r2SCAN run on TiNi₄Cu₃ (I4/mmm) finished: formation enthalpy = -0.14 eV atom⁻¹
LAK run on RaTe (Fm-3m), (110) surface, 12.6 Å film finished: calculated minimum direct band gap = 1.641 eV